First-principles data

According to optB88-vdW, NbAl (space group P6₃/mmc, no. 194) has a N(E) within ~0.2 eV of E_F of 0.661 states/eV per atom and a Fermi velocity averaged over the Fermi surface of 4.740 10⁵ m/s.
According to HISS, VMo₂ (space group I4/mmm, no. 139) has a N(E) within ~0.2 eV of E_F of 0.349 states/eV per atom and a Fermi velocity averaged over the Fermi surface of 8.588 10⁵ m/s.